DFT results

Pu2AgLiSe4 (space group #10); r²SCAN; width of the fully spin-polarized energy window below the VBM: 0.83 eV; opposite-spin conduction band edge above the CBM: 1.41 eV
Mg2Ca2As2O (space group #139); r²SCAN; mean net atomic charge of Ca from Bader analysis: 1.43 e; mean net atomic charge of Mg from Bader analysis: 1.67 e; mean net atomic charge of As from Bader analysis: -2.23 e; mean net atomic charge of O from Bader analysis: -1.75 e